r2SCAN gives In6WO12 in R-3 (window: 50 120) a frequency of the strongest IR mode between 50 and 120 cm⁻¹ of 93 cm^-1, a band strength A of the most intense infrared absorption within 50–120 cm⁻¹ of 1610 km/mol per formula unit, a summed intensity of all IR-active modes within 50–120 cm⁻¹ per unit volume of 7.07 km/mol per Å³, an intensity of the strongest IR band in the 50–120 cm⁻¹ region relative to the total IR intensity at all frequencies of 9 % and a highest zone-centre vibrational wavenumber excluding the longitudinal-optical (LO) shift of 819 cm^-1.